Calculated properties

tetragonal KMgHBr2 [P4/mmm, #123] by r2SCAN => average volume per atom 23 A^3/atom
monoclinic MnInF5 [C2/c, #15] by r²SCAN+U => average volume per atom 15 A^3/atom
Ce2PrPm3N6 [C2/m] by r2SCAN => average volume per atom 17 A^3/atom
orthorhombic Ba2AuAs3 [Fmmm, #69] by r²SCAN+rVV10 => average volume per atom 28 A^3/atom